We ran MS2 on v_Nb× in NbTiCAs in #186 (pure-element reservoirs, 32-atom supercell) (remark: doubtful: it includes the strain energy of another functional's geometry) and found that its energy of formation is 4.76 eV.
When v_Si× (next to 1 Co, 3 Ni, 3 Pt and 3 Si) in NiPtCoSi₃ in #160 (pure-element reservoirs, 24-atom supercell) is calculated with DFT-HSE06 (remark: doubtful: it includes the strain energy of another functional's geometry), the energy of formation is 2.28 eV.
We ran DFT-r2SCAN on a neutral Cs vacancy in Cs2NaYCl6 in Fm-3m (30-atom cell, from the pure elements) (remark: doubtful: it includes the strain energy of another functional's geometry) and found that its energy of formation is 6.26 eV.
We ran DFT-r2SCAN on v_La× (13-fold site) in Sn₃Co₂La₉ in #164 (pure-element reservoirs, 28-atom supercell) and found that its energy of formation is 1.30 eV.
We ran PET-OMAD-S (machine-learned potential) on a neutral Zn-on-Y antisite (next to 6 Ga and 1 Zn) in Y4ZnGa3 in Pmm2 (32-atom cell, from the pure elements) and found that its energy of formation is 1.73 eV.
When a neutral C vacancy (next to 3 Ta and 3 W) in Ti2WTa2C5 in R3m (40-atom cell, from the pure elements) is calculated with r2SCAN+SOC (remark: doubtful: it includes the strain energy of another functional's geometry), the energy of formation is -0.34 eV.
When v_Ti× (site 2 of 3) in AlTaTi₆C₄ in #187 (pure-element reservoirs, 48-atom supercell) is calculated with DFT-PBEsol, the energy of formation is 5.37 eV.
We ran r2SCAN+rVV10 on a neutral Mo vacancy (site 1 of 3) in TaMo3Se7Te in P3m1 (36-atom cell, from the pure elements) and found that its energy of formation is 4.17 eV.
We ran r2SCAN-L on a neutral Mg vacancy in MgHgSe2 in Pmn21 (32-atom cell, from the pure elements) (remark: doubtful: it includes the strain energy of another functional's geometry) and found that its energy of formation is 4.72 eV.
We ran DFT-HSE06 on Ti_Zr× in SnTiZr in #157 (pure-element reservoirs, 27-atom supercell) (remark: doubtful: it includes the strain energy of another functional's geometry) and found that its energy of formation is 0.85 eV.
When a neutral Ca-on-Al antisite (next to 10 Al) in CaRhAl11 in P-1 (26-atom cell, from the pure elements) is calculated with PET-MAD-S 1.6 (machine-learned potential), the energy of formation is 1.39 eV.
We ran DFT-r2SCAN on a neutral H interstitial in Ca2NbN3 in Cmc21 (36-atom cell, from the pure elements) and found that its energy of formation is 1.52 eV.
When v_Mg× in Ir₂Mg₂Si in #127 (pure-element reservoirs, 40-atom supercell) is calculated with optPBE-vdW (remark: doubtful: it includes the strain energy of another functional's geometry), the energy of formation is 1.28 eV.
We ran DFT-HSE06 on v_N× in Zr₆N₂O in #58 (pure-element reservoirs, 36-atom supercell) (remark: doubtful: it includes the strain energy of another functional's geometry) and found that its energy of formation is 3.54 eV.
We ran BEEF-vdW on a neutral In vacancy (site 1 of 3) in Pd6CuIn5 in C2/m (24-atom cell, from the pure elements) (remark: doubtful: it includes the strain energy of another functional's geometry) and found that its energy of formation is 1.14 eV.
We ran DFT-PBEsol on v_Al× (9-fold site) in Al₃FeSi₂ in #108 (pure-element reservoirs, 24-atom supercell) and found that its energy of formation is 1.39 eV.
When a neutral Co vacancy (4-fold site) in FeCo6P4 in P-6m2 (33-atom cell, from the pure elements) is calculated with DFT-r2SCAN (remark: not the ground state; doubtful: it includes the strain energy of another functional's geometry), the energy of formation is 0.80 eV.
When v_Zr× in ZrPbSc₂O₆ in #31 (pure-element reservoirs, 40-atom supercell) is calculated with DFT-HSE06, the energy of formation is 11.10 eV.
We ran DFT-r2SCAN on v_Au× in Au₃NiAs₈ in #148 (pure-element reservoirs, 24-atom supercell) and found that its energy of formation is 1.54 eV.
When v_Se× in ordered GaTe₀.₅Se₀.₅ in #187 (pure-element reservoirs, 32-atom supercell) is calculated with rev-vdW-DF2 (remark: doubtful: the cell, or its vacuum, may be too small for this result), the energy of formation is 2.76 eV.
We ran DFT-HSE06 on Nbᵢ× in Ga₂Nb₅Sb in #140 (pure-element reservoirs, 32-atom supercell) (remark: doubtful: it includes the strain energy of another functional's geometry) and found that its energy of formation is 5.00 eV.
When v_Ta× (site 1 of 5) in Ta₅C₂N₃ in #8 (pure-element reservoirs, 30-atom supercell) is calculated with r2SCAN+SOC (remark: doubtful: it includes the strain energy of another functional's geometry), the energy of formation is 3.85 eV.
When v_Y× in Pt₂YMg in #225 (pure-element reservoirs, 32-atom supercell) is calculated with DFT-PBEsol, the energy of formation is 3.68 eV.
When v_Sn× (site 1 of 5) in Sn₅Cu₃Au₃Pd in #8 (pure-element reservoirs, 36-atom supercell) is calculated with DFT-HSE06 (remark: doubtful: it includes the strain energy of another functional's geometry), the energy of formation is 1.36 eV.